DFT results

Q: What does DD-RSH-CAM give for a S-on-Br substitution in monoclinic C₁₂H₁₈Br₄ in No. 9 (4a position with (x, y, z) = (0.29, 0.46, 0.64))?
A: The trap level Et − Ev (1+/0) is 0.84 eV, the trap depth Ec − Et (1+/0) is 6.39 eV, the trap level Et − Ev (0/1-) is 3.99 eV and the trap depth Ec − Et (0/1-) is 3.24 eV.